First-principles data

Formula; Space group; System; Functional; γ_surf [J m⁻²]
RbAu4Sn5; P-6m2; (0001) surface, another cut; r2SCAN meta-GGA; 0.47
cubic copper disulphide (CuS2); Pa-3; (100) slab; r2SCAN meta-GGA; 0.28
cubic LaAuBi(331); F-43m; -; r2SCAN meta-GGA; 0.57
Pd2HfAl; P63/mmc; (0001) surface; r2SCAN meta-GGA; 1.80
cubic NbRe(110); Pm-3m; -; DFT (PBE); 2.91
Lu; P63/mmc; (10-12) surface; DFT (PBE); 1.14
orthorhombic Rb2Yb5Si12(001); Immm; -; r2SCAN+rVV10; 0.10
cubic RbBaPt4(111); F-43m; -; r2SCAN+rVV10; 1.11